Calculated properties

When ordered In$_{0.5}$Sc$_{0.5}$N (space group P3m1) is calculated with DFT-PBEsol, the density is 6.598 g/cm3, the nearest-neighbor distance averaged over all atoms is 2.263 Å, the length of lattice vector a is 3.236 Å, the c lattice constant is 15.63 Å and the average of the 6 shortest interatomic distances from the In site is 2.311 Å.